First-principles data

1. Al8As7P in F-43m, (110) surface: r2SCAN meta-GGA surface formation energy 0.88 J/m²
2. tetragonal Cu₂Sc in I4/mmm, (211) slab: r2SCAN meta-GGA surface formation energy 1.74 J/m²
3. MgSn(BO3)2 in R-3, (2-1-16) surface: r2SCAN meta-GGA surface formation energy 1.27 J/m²
4. monoclinic S₆Sb₃Y in P2₁/m, (001) slab: r2SCAN meta-GGA surface formation energy 0.13 J/m²
5. tetragonal CuGa₂LaPd in P4/nmm, (104) slab: r2SCAN meta-GGA surface formation energy 1.20 J/m²
6. orthorhombic CuO₄Ru in Cmmm, (331) slab: r2SCAN meta-GGA surface formation energy 0.93 J/m²
7. monoclinic Sc₂Si₄Ti₃ in P2₁/c, (100) slab: r2SCAN meta-GGA surface formation energy 1.75 J/m²
8. monoclinic C₆F₄O₂ in P2₁/c, (012) slab: r²SCAN+rVV10 surface formation energy 0.19 J/m²
9. Li2O in Pnma, (011) surface: r2SCAN meta-GGA surface formation energy 0.83 J/m²
10. monoclinic As₂Ni₅O₁₂ in C2/m, (100) slab: r2SCAN meta-GGA surface formation energy 0.93 J/m²
11. rhombohedral Fe₆Ga in R3̄m, (0001) slab: r2SCAN meta-GGA surface formation energy 2.24 J/m²
12. rhombohedral Fe₃Sn₂ in R3̄m, (0001) slab: DFT (PBEsol) surface formation energy 1.15 J/m²
13. KHS3 in P21, (10-1) surface: r²SCAN+rVV10 surface formation energy 0.32 J/m²
14. monoclinic FeLi₃O₇Si₂ in P2₁, (010) slab: r2SCAN meta-GGA (remark: may be polar) surface formation energy 0.83 J/m²
15. hollandite-type KO₈V₄, (110) slab: r2SCAN meta-GGA surface formation energy 0.69 J/m²
16. FeRh6B3 in Cmc21, (110) surface: r2SCAN meta-GGA surface formation energy 2.12 J/m²